Calculated properties

crystal; space group; system; method; remark; result
alpha-quartz SiO2; P3221; Sn on Si's site next to a vacancy of Si, net spin 0 μB at charge -2 and 1 μB at charge -3; HISS; "the same atoms are lower as another defect; a lower electronic state was found; it has rearranged away from the named sites; one charge is never the lowest (negative U); an unsure charge correction; one vibration describes it poorly; from an extrapolated curve; such values missed their lab check"; Huang Rhys factor (charge -3, from the geometry of charge -2) 52
gas-phase ion-pair formation e⁻ + LaCl3(NMe3) → LaCl3⁻ + NMe3⁺ + e⁻; -; -; PBE0-D3(BJ)//ωB97X-D3(BJ); not checked against measurements; thermochemical threshold energy at 0 K 7.58 eV
bare anatase TiO2(101); -; N atom (bonded to N and C) of intact adsorbed benzotriazole, coverage 0.86 per nm²; HSE06 ΔSCF on r²SCAN+rVV10 geometries; its lab check passed, but had no case like this; core-level N 1s binding energy (from the vacuum level of the adsorbate-free surface, calibrated to one measured line) 405.17 eV
cubic BN (F-43m) doped with S on 6.25% of the N sites (5.3×10²¹ cm⁻³); -; periodic array of neutral dopants, at the undoped r2SCAN lattice, no spin-orbit coupling; DFT (r2SCAN); the same calculation in HSE06 missed its lab check; calculated change in the band gap on doping (between the host-like band edges) -0.469 eV
H-covered Si(001)-2×1; -; reaction GeH3(g) + H* → GeH4(g) (abstraction by a radical) at a surface Ge atom next to Ge, 2.36 nm² cell; HSE06-D3(BJ)//r²SCAN+rVV10 with a CCSD(T) cluster correction; not checked against measurements; "reaction energy (from the separated reactants to the separated products) -0.54 eV; reaction energy (from the separated reactants to the adsorbed products, before desorption) -0.81 eV; desorption energy of the gaseous product 0.27 eV"
clean diamond(001)-2×1; -; neutral Si atom on C's site, 1.01 nm² cell; ωB97M-V//r²SCAN+rVV10; "r2SCAN+rVV10 missed its lab check; its electronic state is in doubt"; "segregation energy from the ninth atomic layer to the second atomic layer (negative if favourable) -2.46 eV; segregation energy from the ninth atomic layer to the third atomic layer (between the dimer rows) (negative if favourable) -2.15 eV; segregation energy from the ninth atomic layer to the fourth atomic layer (between the dimer rows) (negative if favourable) -1.53 eV; segregation energy from the ninth atomic layer to the sixth atomic layer (negative if favourable) -0.07 eV"
rutile SnO2, clean (110) surface; -; ordered monolayer of the sulfonic acid C12H26O3S (R-SO3H → RSO3* + H*, R = dodecyl, H* on a surface anion); rev-vdW-DF2; "not checked against measurements; sensitive to the slab's thickness; a small difference, which magnifies errors; at one density or more, not every molecule is bonded to the surface"; reaction energy per added molecule (on going from 3.11 to 4.66 per nm², negative if favourable) -1.9 eV
gaseous YEt2(OH)⁺; -; doublet, rearranged, cation of: diethyl(hydroxo)yttrium; ωB97X-D3(BJ); -; zero-point energy 3.747 eV